Calculated properties

Within ωB97M-V//ωB97X-D3(BJ), the unimolecular decomposition SbClBr⁻ → Cl⁻ + SbBr in vacuum (remark: not checked against measurements; a ground state's spin is unsure) is found to have a ΔE<sub>diss</sub>(0 K) of 1.49 eV.